DFT results

ScCu2Bi2O4Te2 (I4/mmm) by r2SCAN+rVV10 → modulus of rigidity 39.3 GPa, modulus of elasticity in tension 101 GPa, Poisson's ratio (μ) 0.28, crystallographic density D_x 7.93 g/cc, bulk modulus 72.0 GPa, universal anisotropic index 0.84
ordered BaTe0.25S0.75 (Cmmm) by r2SCAN+rVV10 → modulus of rigidity 23.9 GPa, modulus of elasticity in tension 60.3 GPa, Poisson's ratio (μ) 0.26, crystallographic density D_x 4.56 g/cc, bulk modulus 41.9 GPa, universal anisotropic index 1.1